First-principles data

We ran optB88-vdW on P-copper tungsten sulfide and found that its atomic volume is 22.4 Å^3/atom.
We ran DFT (r2SCAN) on hexagonal Ti<sub>6</sub>BGa<sub>2</sub> in P-62m, hexagonal and found that its atomic volume is 15.2 Å^3/atom.
When triclinic In<sub>2</sub>GaSe<sub>3</sub> in P1, triclinic is calculated with PBE+D3(BJ), the atomic volume is 27.6 Å^3/atom.
When tetragonal SnSiGe<sub>2</sub> in P-4m2, tetragonal is calculated with DFT (r2SCAN), the atomic volume is 24.8 Å^3/atom.